- rocksalt chromium mononitride in Fm-3m: HSEsol (remark: not the ground state) net magnetic moment μ 1.49 μB per atom